## HfZrVN2 (space group R3m)
LDA results
energy of formation: -1.62 eV per atom

## SnCu₂GeO₆ (space group #25)
HSE06+D3(BJ) results
remark: not the ground state
energy of formation: -1.18 eV per atom

## GaB₂P₃ (space group #44)
PBEsol results
energy of formation: -0.29 eV per atom

## Au₂SrO₄ (space group #88)
r2SCAN results
energy of formation: -1.25 eV per atom

## InPdAu (space group #12)
r2SCAN+SOC results
energy of formation: -0.39 eV per atom

## Cu₃RbSe₂ (space group #164)
PET-OMAD-S (machine-learned potential) results
energy of formation: -0.36 eV per atom

## Zn₂Ca₃Sr (space group #123)
HSE06 results
remark: doubtful: it includes the strain energy of another functional's geometry
energy of formation: -0.10 eV per atom

## RbYIn2Cl6 (space group R3)
LDA results
remark: doubtful: it includes the strain energy of another functional's geometry
energy of formation: -1.77 eV per atom

## AlTlCaS₄ (space group #63)
r2SCAN results
energy of formation: -1.22 eV per atom

## Ca2In (space group I4/mmm)
PBEsol results
energy of formation: -0.35 eV per atom

## zinc indate (space group #74)
r2SCAN results
energy of formation: -1.72 eV per atom

## V₂TiSi₂ (space group #127)
WC results
remark: doubtful: it includes the strain energy of another functional's geometry
energy of formation: -0.65 eV per atom

## GaIn₃P₂As₂ (space group #38)
HSE06 results
energy of formation: -0.36 eV per atom

## Al₄CuIr₂Mo (space group #99)
LDA results
remark: doubtful: it includes the strain energy of another functional's geometry
energy of formation: -0.53 eV per atom

## Hf₂Ge (space group #140)
PET-MAD-S 1.6 (machine-learned potential) results
energy of formation: -0.72 eV per atom

## CdKP (space group #194)
PBEsol results
energy of formation: -0.34 eV per atom